DFT results

Compound & Case & Theory & Remark & Result \\
\hline
the reaction SiBr2I* → SiBr2* + I* on Si-terminated HfSi(210) (axes b < c < a) & - & r2SCAN+rVV10//rev-vdW-DF2 & the same calculation in rev-vdW-DF2 missed its lab check & activation barrier from the adsorbed reactant 0.06 eV \\
β-H elimination from adsorbed CpRu(CO)2(C2H5) to CpRu(CO)2(C2H4)* + H* on Ru(10-15) precovered with 8.9 CO/nm² & 1.69 nm² cell & r2SCAN+rVV10//rev-vdW-DF2 & the same calculation in rev-vdW-DF2 missed its lab check on clean surfaces' barriers & activation barrier from the adsorbed reactant 1.02 eV \\
elementary step SiIN(CH3)2* → N(CH3)2* + SiI* over Mo/Si-terminated MoSi2(110) (tetragonal phase) & - & rev-vdW-DF2 & this method missed its lab check; an adsorbate has partly split & activation barrier from the adsorbed reactant 1.04 eV \\
H2* → 2 H* over amidinate-covered Ir(111) at a Me-amd density of 2.5 nm⁻² & 1.61 nm² cell, Me-amd: N,N'-dimethylacetamidinate & optB88-vdW//rev-vdW-DF2 & the same calculation in rev-vdW-DF2 missed its lab check on clean surfaces' barriers; the saddle is mainly another motion than the bond's breaking & activation barrier from the adsorbed reactant 0.26 eV; reverse activation barrier from the separately adsorbed products 1.04 eV; energy of the transition state relative to the gas-phase reactant 0.13 eV \\
AlF3* → AlF2* + F* on Pt(111) & - & r2SCAN+rVV10//rev-vdW-DF2 & the same calculation in rev-vdW-DF2 missed its lab check & activation barrier from the adsorbed reactant 1.25 eV; energy of the transition state relative to the gas-phase reactant -0.12 eV \\
reaction Ni(CH2CHCH2)(Cp)* → Ni(Cp)* + CH2CHCH2* on Al/Ni-terminated NiAl(110) precovered with 10.7 H per nm² & 0.94 nm² cell & r2SCAN+rVV10//rev-vdW-DF2 & the same calculation in rev-vdW-DF2 missed its lab check on clean surfaces' barriers; DFT didn't follow the whole path & activation barrier from the adsorbed reactant 0.86 eV; energy of the transition state relative to the gas-phase reactant 0.25 eV \\
HfNF2(a) → HfNF(a) + F(a) on HfN(100)-Hf/N & - & rev-vdW-DF2 & this method missed its lab check & activation barrier from the adsorbed reactant 1.21 eV \\
CCCC(C)O* → CCCCC* + O* on Al/Cu-terminated θ-CuAl2(101) & - & optB88-vdW//rev-vdW-DF2 & the same calculation in rev-vdW-DF2 missed its lab check; the surface itself rearranges & activation barrier from the adsorbed reactant 0.78 eV \\
CH2N(ads) → CH2(ads) + N(ads) on Al-terminated Ni2Al3(10-11) & - & rev-vdW-DF2 & this method missed its lab check; a structure isn't fully relaxed & activation barrier from the adsorbed reactant 1.09 eV \\
reaction Rh(cod)(Cp)* → Rh(Cp)* + cod* on Rh(111) precovered with 10.2 H per nm² & 1.57 nm² cell, cod: 1,5-cyclooctadiene & RPBE//rev-vdW-DF2 & DFT didn't follow the whole path; the reactant is unbound in this method, so this means little & activation barrier from the adsorbed reactant 1.97 eV \\
reaction AlH2(N(CH3)3)* → AlH2* + N(CH3)3* on Al-terminated D023-ZrAl3(110) & - & r2SCAN+rVV10//rev-vdW-DF2 & the same calculation in rev-vdW-DF2 missed its lab check & activation barrier from the adsorbed reactant 0.77 eV \\
SiBr2N(CH3)2* dissociating to N(CH3)2* + SiBr2* on Si/Ti-terminated C54 TiSi2(131) in the a < b < c axis convention & - & optB88-vdW//rev-vdW-DF2 & the same calculation in rev-vdW-DF2 missed its lab check; a bond is so stretched that an adsorbate may be little more than its pieces; only an estimate, as no saddle converged; a reactant or product has no intact minimum; further bonds break past the saddle & activation barrier from the adsorbed reactant 0.73 eV \\